We ran PBE+D3(BJ) on NbWMo2S8 (P3m1) (+1.5% uniaxial strain along [1-100], other dimensions held) (remark: doubtful) and found that its density of states within about 0.4 eV of the Fermi level is 0.187 states/eV per atom.

We ran DFT (PBEsol) on manganese copper nitride (P$\bar{4}$m2, no. 115) and found that its density of states within about 0.4 eV of the Fermi level is 0.823 states/eV per atom and its largest spin moment on one atom is 2.842 μB. Experimentally, Mn3CuN (tetragonal, P4/mmm) has an ordered moment of 2.85 μB (for Mn, Mn I and II sites, approximate).

When WSiC$_{2}$ (P3m1, no. 156) ((0001) in-plane biaxial strain of +1.5%) is calculated with DFT (PBEsol), the density of states within about 0.4 eV of the Fermi level is 0.339 states/eV per atom, the energy relative to the unstrained cell is 6.959 meV/atom and the mean in-plane stress, positive in tension is 6.228 GPa.

When SbB2As3 (P-6m2) is calculated with r2SCAN+rVV10, the density of states within about 0.4 eV of the Fermi level is 0.157 states/eV per atom.

We ran DFT (PBE) on SnTiSe$_{4}$ (Imma, no. 74) ((001) in-plane biaxial strain of -0.75%) and found that its density of states within about 0.4 eV of the Fermi level is 0.343 states/eV per atom.

We ran DFT (PBEsol) on VRuO$_{4}$ (P2$_{1}$/c, no. 14) ((001) in-plane biaxial strain of +1%) and found that its density of states within about 0.4 eV of the Fermi level is 0.865 states/eV per atom, its energy relative to the unstrained cell is 2.477 meV/atom and its mean in-plane stress, positive in tension is 4.741 GPa.

We ran DFT-LDA on NbVTaCN$_{2}$ (Amm2, no. 38) ((010) in-plane biaxial strain of -3%) and found that its density of states within about 0.4 eV of the Fermi level is 0.337 states/eV per atom.

When Mo$_{3}$ZrS$_{8}$ (Pmm2, no. 25) ((010) in-plane biaxial strain of -2.4%) is calculated with PBE+D3(BJ) (remark: doubtful: the average over energy may be far from the value at the Fermi level itself, and can even change the other way), the density of states within about 0.4 eV of the Fermi level is 0.309 states/eV per atom.

When HfSi$_{3}$C$_{2}$Ge$_{2}$ (P3m1, no. 156) is calculated with rev-vdW-DF2, the density of states within about 0.4 eV of the Fermi level is 0.266 states/eV per atom.

We ran DFT (PBE) on Cu$_{6}$SbAsS$_{8}$ (Pm, no. 6) (+2.4% biaxial strain in (100), no Poisson relaxation) and found that its density of states within about 0.4 eV of the Fermi level is 0.382 states/eV per atom and its mean in-plane stress, positive in tension is 3.481 GPa.

When AuK$_{2}$F$_{4}$ (C2/m, no. 12) (P2/c before relaxation) is calculated with r2SCAN meta-GGA (remark: doubtful), the density of states within about 0.4 eV of the Fermi level is 0.337 states/eV per atom.

We ran DFT (PBE) on LuMn4Al8 (I4/mmm) and found that its density of states within about 0.4 eV of the Fermi level is 0.642 states/eV per atom.

When Ta3VS10 (Pm) is calculated with DFT-LDA, the density of states within about 0.4 eV of the Fermi level is 0.397 states/eV per atom.

When Pd$_{4}$Ir$_{4}$GeSi$_{7}$ (Pm, no. 6) (shear strain of +1.5% between the [010] and [001] directions) is calculated with SCAN, the density of states within about 0.4 eV of the Fermi level is 0.215 states/eV per atom.

We ran DFT (PBE) on VTi$_{3}$O$_{8}$ (P$\bar{4}$m2, no. 115) (remark: doubtful: the average over energy may be far from the value at the Fermi level itself, and can even change the other way) and found that its density of states within about 0.4 eV of the Fermi level is 0.243 states/eV per atom and its spin polarisation near the Fermi level is 87.74 %.

When NbTaN$_{2}$ (P$\bar{6}$m2, no. 187) is calculated with r2SCAN meta-GGA, the density of states within about 0.4 eV of the Fermi level is 0.071 states/eV per atom.

We ran r2SCAN+rVV10 on Re$_{2}$SeTe$_{3}$ (Imm2, no. 44) and found that its density of states within about 0.4 eV of the Fermi level is 0.506 states/eV per atom.

We ran DFT (PBEsol) on Sr3CrN3 (P63/m) (+1% uniaxial strain along [1-100]) and found that its density of states within about 0.4 eV of the Fermi level is 0.265 states/eV per atom.

We ran DFT (PBE) on Ni$_{6}$Pt (C2/m, no. 12) (spin-restricted) (remark: doubtful) and found that its density of states within about 0.4 eV of the Fermi level is 2.104 states/eV per atom.

When ReSnS$_{2}$Te$_{2}$ (Pmn2$_{1}$, no. 31) is calculated with LAK, the density of states within about 0.4 eV of the Fermi level is 0.413 states/eV per atom.

We ran DFT (PBEsol) on CrSb2 (Pnn2) and found that its density of states within about 0.4 eV of the Fermi level is 0.365 states/eV per atom and its largest spin moment on one atom is 2.472 μB. In the lab, CrSb2 (phase not stated) shows an ordered moment of 1.94 μB (for Cr, 4 K, neutron diffraction).

When Co$_{4}$GeSi (Pmn2$_{1}$, no. 31) is calculated with AM05, the density of states within about 0.4 eV of the Fermi level is 1.040 states/eV per atom, the spin polarisation near the Fermi level is -10.09 % and the largest spin moment on one atom is 0.359 μB.

We ran DFT (PBE) on FeNiO2 (C2/m) (-1% biaxial strain in the (100) plane) (remark: doubtful) and found that its density of states within about 0.4 eV of the Fermi level is 0.690 states/eV per atom.

When Sn$_{3}$ZrS$_{6}$Te$_{2}$ (Cm, no. 8) ((001) in-plane biaxial strain of +3.6%) is calculated with WC+SOC, the density of states within about 0.4 eV of the Fermi level is 0.247 states/eV per atom.

We ran DFT (PBEsol) on rhombohedral antimony (R$\bar{3}$m, no. 166) (remark: doubtful) and found that its density of states within about 0.4 eV of the Fermi level is 0.184 states/eV per atom.

When CrNbN2 (P-6m2) (spins alternating (10-11) planes) is calculated with DFT (PBEsol), the density of states within about 0.4 eV of the Fermi level is 0.579 states/eV per atom, the largest spin moment on one atom is 0.691 μB and the energy relative to the ferromagnetic start is -6.94 meV per Cr atom.

We ran DFT (PBE) on NbTaS$_{5}$ (Imma, no. 74) (remark: doubtful: the average over energy may be far from the value at the Fermi level itself, and can even change the other way) and found that its density of states within about 0.4 eV of the Fermi level is 0.419 states/eV per atom.

When NbZrHf$_{2}$O$_{8}$ (Amm2, no. 38) is calculated with DFT (PBE) (remark: doubtful), the density of states within about 0.4 eV of the Fermi level is 0.305 states/eV per atom.

When Si6C5Ge (P3m1) is calculated with WC, the density of states within about 0.4 eV of the Fermi level is 0.150 states/eV per atom.

We ran DFT (PBE) on W4GeSi7 (Pm) and found that its density of states within about 0.4 eV of the Fermi level is 0.153 states/eV per atom.

When Al$_{3}$Rh$_{2}$Ir (C2/m, no. 12) is calculated with DFT (PBEsol) (remark: doubtful: the average over energy may be far from the value at the Fermi level itself, and can even change the other way), the density of states within about 0.4 eV of the Fermi level is 0.283 states/eV per atom.

When lithium iron arsenide (P4/nmm, no. 129) (spin-restricted) is calculated with r2SCAN meta-GGA, the density of states within about 0.4 eV of the Fermi level is 0.589 states/eV per atom.